Calculations on the recoil ejection of HfF from the surface of fluorinated monoclinic HfO2(-111), with 18.3 F per nm² (kick along the outward normal to the group HfF as a whole, which has 3 Hf-O and 4 Hf-F bonds to the surface and whose Hf lies 1.78 Å below the highest atom, 1.31 nm² cell at 0 K, one trajectory after a recoil of 13.84 eV, the departing fragment being the kicked atoms with any ligands that hung on them, less any that have broken away) with r²SCAN molecular dynamics yield a fragment rise at 139.85 fs of 3.53 Å, a fragment rise at 166.85 fs of 4.00 Å, a fragment rise at 196.85 fs of 4.51 Å and a fragment rise at 229.85 fs of 5.04 Å.